[DFT (LDA)] half-Heusler TiPtGe(110) slab, d_slab = 10.4 Å: ionization potential = 4.54 eV